Simulation summary

AlMe2Cl adsorbed on α-cristobalite SiO2(101) with 4.9 NH2 per nm², 0.61 intact molecules per nm²; RPA@PBEsol//r2SCAN+rVV10 (remark: not checked against measurements; counts from the monomer, though the vapour can be largely dimers; the surface is metastable, as it has a lower form); adsorption energy (negative if bound) -1.62 eV
cyclo[CCCH₂CH₂CHCHCH₂CH₂]* → cyclo[CCCH₂CH₂CHCHCH₂CH]* + H* on Ru(0001); r2SCAN+rVV10//rev-vdW-DF2 (remark: the same calculation in rev-vdW-DF2 missed its lab check); activation barrier from the adsorbed reactant 0.30 eV
amorphous InGaZnO₄ with a low mass density of 4.75 g cm⁻³, O atom (neighbours Ga at 1.84 Å (which has 4 O), Ga at 1.89 Å (4 O), In at 2.31 Å (4 O); 3.07 Å from the defect) at an O vacancy (charge +1; the missing O was bonded to 2 In, 1 Ga and 1 Zn; nearest metals Ga at 1.9 Å, Zn at 2.4 Å, In at 2.7 Å, In at 2.8 Å and Zn at 3.4 Å); HSE06 on r2SCAN geometries (remark: a learned potential made the glass; this form is never the stable one in HSE06); net s spin on the atom (in its PAW sphere) 0.008 electrons; net p spin on the atom (in its PAW sphere) 0.075 electrons